r²SCAN run on potassium trithiostannate (space group Cmc21) finished: electronic part of the relative permittivity at the r²SCAN level = 3.94
r²SCAN run on sodium silver telluride (NaAgTe) (space group Pnma) finished: electronic part of the relative permittivity at the r²SCAN level = 7.82
r²SCAN run on vacancy-ordered double perovskite cesium zirconium iodide finished: electronic part of the relative permittivity at the r²SCAN level = 4.22
r²SCAN run on cesium calcium iodide (space group Cmcm) finished: electronic part of the relative permittivity at the r²SCAN level = 3.41